MgCu$_4$In in F$\bar{4}$3m, (001)-oriented single crystal, current in the (001) plane at 90° to [110], completely diffuse boundary scattering at the surfaces | r2SCAN + a Boltzmann size-effect model (remark: not checked against measurements; its bulk resistivity comes from a calculation that missed its lab check) | electrical resistivity as a 5 nm thin film at 295 K: 14.9 micro-ohm cm | electrical resistivity as a 10 nm thin film at 295 K: 12.3 micro-ohm cm | electrical resistivity as a 20 nm thin film at 295 K: 10.7 micro-ohm cm
Ta$_2$Be in I4/mcm, orientation-averaged, single crystal, diffuse surface scattering (p = 0) | RPBE + a Boltzmann size-effect model (remark: not checked against measurements; its bulk resistivity comes from a calculation that missed its lab check) | electrical resistivity as a 5 nm thin film at 295 K: 47.1 micro-ohm cm | electrical resistivity as a 10 nm thin film at 295 K: 40.6 micro-ohm cm | electrical resistivity as a 20 nm thin film at 295 K: 37.4 micro-ohm cm | electrical resistivity as a 50 nm thin film at 295 K: 35.6 micro-ohm cm
SrCu$_2$Si$_2$ in I4/mmm, (101)-oriented single crystal, current in the (101) plane at 90° to [010], completely diffuse boundary scattering at the surfaces | r2SCAN + a Boltzmann size-effect model (remark: not checked against measurements; its bulk resistivity comes from a calculation that missed its lab check) | electrical resistivity as a 5 nm thin film at 295 K: 17.6 micro-ohm cm | electrical resistivity as a 10 nm thin film at 295 K: 13.1 micro-ohm cm | electrical resistivity as a 20 nm thin film at 295 K: 10.6 micro-ohm cm
B20 CoSi in P213, (001) top surface, current in that plane and perpendicular to [100], single crystal with fully diffuse surfaces | r2SCAN + a Boltzmann size-effect model (remark: not checked against measurements; its bulk resistivity comes from a calculation that missed its lab check; leaves out conduction by topological surface states) | electrical resistivity as a 5 nm thin film at 295 K: 227 micro-ohm cm | electrical resistivity as a 10 nm thin film at 295 K: 161 micro-ohm cm | electrical resistivity as a 20 nm thin film at 295 K: 121 micro-ohm cm
CuAl2-type AgIn$_2$, orientation-averaged, single crystal, diffuse surface scattering (p = 0) | RPBE + a Boltzmann size-effect model (remark: not checked against measurements; its bulk resistivity comes from a calculation that missed its lab check) | electrical resistivity as a 5 nm thin film at 295 K: 26.3 micro-ohm cm | electrical resistivity as a 10 nm thin film at 295 K: 21.2 micro-ohm cm | electrical resistivity as a 20 nm thin film at 295 K: 18.5 micro-ohm cm | electrical resistivity as a 50 nm thin film at 295 K: 17.0 micro-ohm cm
NiAs-type CuSn, (10$\bar{1}$1)-oriented single crystal, current in the (10$\bar{1}$1) plane at 90° to [$\bar{1}$2$\bar{1}$0], completely diffuse boundary scattering at the surfaces | r2SCAN + a Boltzmann size-effect model (remark: not checked against measurements; its bulk resistivity comes from a calculation that missed its lab check) | electrical resistivity as a 5 nm thin film at 295 K: 15.5 micro-ohm cm | electrical resistivity as a 10 nm thin film at 295 K: 10.9 micro-ohm cm | electrical resistivity as a 20 nm thin film at 295 K: 8.53 micro-ohm cm
half-Heusler MgNiSb, (110) single crystal, transport along [1$\bar{1}$0], fully diffuse surface scattering (p = 0) | r2SCAN + a Boltzmann size-effect model (remark: not checked against measurements; its bulk resistivity comes from a calculation that missed its lab check) | electrical resistivity as a 5 nm thin film at 295 K: 15.9 micro-ohm cm | electrical resistivity as a 10 nm thin film at 295 K: 12.6 micro-ohm cm | electrical resistivity as a 20 nm thin film at 295 K: 10.6 micro-ohm cm
B2 MgAu in Pm$\bar{3}$m, (111) single crystal, transport along [10$\bar{1}$], fully diffuse surface scattering (p = 0) | r2SCAN + a Boltzmann size-effect model (remark: not checked against measurements; its bulk resistivity comes from a calculation that missed its lab check) | electrical resistivity as a 5 nm thin film at 295 K: 15.9 micro-ohm cm | electrical resistivity as a 10 nm thin film at 295 K: 10.8 micro-ohm cm | electrical resistivity as a 20 nm thin film at 295 K: 8.17 micro-ohm cm
Pd$_5$ZnP in P4/mmm, (001)-oriented single crystal, current in the (001) plane at 90° to [100], completely diffuse boundary scattering at the surfaces | r2SCAN + a Boltzmann size-effect model (remark: not checked against measurements; its bulk resistivity comes from a calculation that missed its lab check) | electrical resistivity as a 5 nm thin film at 295 K: 25.7 micro-ohm cm | electrical resistivity as a 10 nm thin film at 295 K: 19.7 micro-ohm cm | electrical resistivity as a 20 nm thin film at 295 K: 16.3 micro-ohm cm
Li2AuIn in F-43m, (001) top surface, current along [110], single crystal with fully diffuse surfaces | r2SCAN + a Boltzmann size-effect model (remark: not checked against measurements; its bulk resistivity comes from a calculation that missed its lab check) | electrical resistivity as a 5 nm thin film at 295 K: 19.0 micro-ohm cm | electrical resistivity as a 10 nm thin film at 295 K: 14.1 micro-ohm cm | electrical resistivity as a 20 nm thin film at 295 K: 11.4 micro-ohm cm
full-Heusler LiIrGa$_2$, orientation-averaged, single crystal, diffuse surface scattering (p = 0) | r2SCAN + a Boltzmann size-effect model (remark: not checked against measurements; its bulk resistivity comes from a calculation that missed its lab check) | electrical resistivity as a 5 nm thin film at 295 K: 25.8 micro-ohm cm | electrical resistivity as a 10 nm thin film at 295 K: 21.5 micro-ohm cm | electrical resistivity as a 20 nm thin film at 295 K: 19.4 micro-ohm cm | electrical resistivity as a 50 nm thin film at 295 K: 18.2 micro-ohm cm
Cu3Au-type ZrIr$_3$, orientation-averaged, single crystal, diffuse surface scattering (p = 0) | PBEsol + a Boltzmann size-effect model (remark: not checked against measurements; its bulk resistivity comes from a calculation that missed its lab check) | electrical resistivity as a 5 nm thin film at 295 K: 17.9 micro-ohm cm | electrical resistivity as a 10 nm thin film at 295 K: 14.0 micro-ohm cm | electrical resistivity as a 20 nm thin film at 295 K: 11.9 micro-ohm cm | electrical resistivity as a 50 nm thin film at 295 K: 10.6 micro-ohm cm
MgAg$_2$In in Fm$\bar{3}$m, orientation-averaged, single crystal, diffuse surface scattering (p = 0) | r2SCAN+SOC + a Boltzmann size-effect model (remark: not checked against measurements; its bulk resistivity comes from a calculation that missed its lab check; the lattice has imaginary phonons at 295 K in one or more functionals) | electrical resistivity as a 5 nm thin film at 295 K: 17.3 micro-ohm cm | electrical resistivity as a 10 nm thin film at 295 K: 12.1 micro-ohm cm | electrical resistivity as a 20 nm thin film at 295 K: 9.27 micro-ohm cm | electrical resistivity as a 50 nm thin film at 295 K: 7.41 micro-ohm cm
Mg$_2$Rh in I4/mmm, (101) single crystal, transport along [010], fully diffuse surface scattering (p = 0) | r2SCAN + a Boltzmann size-effect model (remark: not checked against measurements; its bulk resistivity comes from a calculation that missed its lab check) | electrical resistivity as a 5 nm thin film at 295 K: 25.1 micro-ohm cm | electrical resistivity as a 10 nm thin film at 295 K: 16.4 micro-ohm cm | electrical resistivity as a 20 nm thin film at 295 K: 11.6 micro-ohm cm
half-Heusler MgAuSn, (111) single crystal, transport along [10$\bar{1}$], fully diffuse surface scattering (p = 0) | r2SCAN + a Boltzmann size-effect model (remark: not checked against measurements; its bulk resistivity comes from a calculation that missed its lab check) | electrical resistivity as a 5 nm thin film at 295 K: 20.1 micro-ohm cm | electrical resistivity as a 10 nm thin film at 295 K: 13.8 micro-ohm cm | electrical resistivity as a 20 nm thin film at 295 K: 10.4 micro-ohm cm
Cu3Au-type PtCu$_3$, orientation-averaged, single crystal, diffuse surface scattering (p = 0) | RPBE + a Boltzmann size-effect model (remark: not checked against measurements; its bulk resistivity comes from a calculation that missed its lab check) | electrical resistivity as a 5 nm thin film at 295 K: 11.9 micro-ohm cm | electrical resistivity as a 10 nm thin film at 295 K: 8.07 micro-ohm cm | electrical resistivity as a 20 nm thin film at 295 K: 5.90 micro-ohm cm | electrical resistivity as a 50 nm thin film at 295 K: 4.47 micro-ohm cm
NiSi in Pmmn, (110) top surface, current along [1$\bar{1}$0], single crystal, fully diffuse surfaces, setting with a < b | r2SCAN + a Boltzmann size-effect model (remark: not checked against measurements; its bulk resistivity comes from a calculation that missed its lab check) | electrical resistivity as a 5 nm thin film at 295 K: 24.2 micro-ohm cm | electrical resistivity as a 10 nm thin film at 295 K: 18.1 micro-ohm cm | electrical resistivity as a 20 nm thin film at 295 K: 14.6 micro-ohm cm
Li2AgSn in F-43m, (001) top surface, current in that plane and perpendicular to [110], single crystal with fully diffuse surfaces | r2SCAN + a Boltzmann size-effect model (remark: not checked against measurements; its bulk resistivity comes from a calculation that missed its lab check) | electrical resistivity as a 5 nm thin film at 295 K: 19.8 micro-ohm cm | electrical resistivity as a 10 nm thin film at 295 K: 14.9 micro-ohm cm | electrical resistivity as a 20 nm thin film at 295 K: 12.0 micro-ohm cm
L12 MgAg$_3$ in Pm$\bar{3}$m, (001) single crystal, transport along [100], fully diffuse surface scattering (p = 0) | r2SCAN + a Boltzmann size-effect model (remark: not checked against measurements; its bulk resistivity comes from a calculation that missed its lab check) | electrical resistivity as a 5 nm thin film at 295 K: 8.19 micro-ohm cm | electrical resistivity as a 10 nm thin film at 295 K: 5.97 micro-ohm cm | electrical resistivity as a 20 nm thin film at 295 K: 4.63 micro-ohm cm
MgCu2-type HfMo$_2$, orientation-averaged, single crystal, diffuse surface scattering (p = 0) | r2SCAN+SOC + a Boltzmann size-effect model (remark: not checked against measurements; its bulk resistivity comes from a calculation that missed its lab check) | electrical resistivity as a 5 nm thin film at 295 K: 23.6 micro-ohm cm | electrical resistivity as a 10 nm thin film at 295 K: 18.0 micro-ohm cm | electrical resistivity as a 20 nm thin film at 295 K: 15.0 micro-ohm cm | electrical resistivity as a 50 nm thin film at 295 K: 13.1 micro-ohm cm
ScCo2Si2 in I4/mmm, (111) top surface, current in that plane and perpendicular to [1-10], single crystal with fully diffuse surfaces | r2SCAN + a Boltzmann size-effect model (remark: not checked against measurements; its bulk resistivity comes from a calculation that missed its lab check) | electrical resistivity as a 5 nm thin film at 295 K: 18.5 micro-ohm cm | electrical resistivity as a 10 nm thin film at 295 K: 14.2 micro-ohm cm | electrical resistivity as a 20 nm thin film at 295 K: 11.9 micro-ohm cm
C54 TiGe$_2$ in Fddd, top-surface normal (101), J in the surface plane, J ⊥ [10$\bar{1}$], single crystal, p = 0, cell setting a < b < c | r2SCAN + a Boltzmann size-effect model (remark: not checked against measurements; its bulk resistivity comes from a calculation that missed its lab check) | electrical resistivity as a 5 nm thin film at 295 K: 28.3 micro-ohm cm | electrical resistivity as a 10 nm thin film at 295 K: 21.6 micro-ohm cm | electrical resistivity as a 20 nm thin film at 295 K: 18.0 micro-ohm cm
L12 Al3Lu in Pm-3m, (001) top surface, current along [100], single crystal with fully diffuse surfaces | r2SCAN + a Boltzmann size-effect model (remark: not checked against measurements; its bulk resistivity comes from a calculation that missed its lab check) | electrical resistivity as a 5 nm thin film at 295 K: 18.6 micro-ohm cm | electrical resistivity as a 10 nm thin film at 295 K: 13.4 micro-ohm cm | electrical resistivity as a 20 nm thin film at 295 K: 10.2 micro-ohm cm
LiRhAl$_2$ in Fm$\bar{3}$m, (110)-oriented single crystal, current in the (110) plane at 90° to [1$\bar{1}$0], completely diffuse boundary scattering at the surfaces | r2SCAN + a Boltzmann size-effect model (remark: not checked against measurements; its bulk resistivity comes from a calculation that missed its lab check) | electrical resistivity as a 5 nm thin film at 295 K: 16.3 micro-ohm cm | electrical resistivity as a 10 nm thin film at 295 K: 12.6 micro-ohm cm | electrical resistivity as a 20 nm thin film at 295 K: 10.6 micro-ohm cm